Calculated properties

Task: estimate the r²SCAN result for antimony-doped Si₃Ge (P-4m2) containing 2.5×10²⁰ cm⁻³ of substitutional Sb_Si (0.694% of that sublattice) (ordered alloy, periodic array of neutral dopants, site beside 2 Si and 2 Ge, at the undoped r2SCAN lattice, site symmetry mm2) (remark: the same calculation in HSE06 missed its lab check; another form is close in energy, and other methods may prefer it).
Answer: SOC-induced change in the optical effective mass (undoped host, rigid-band approximation, same electron concentration) 0.0 %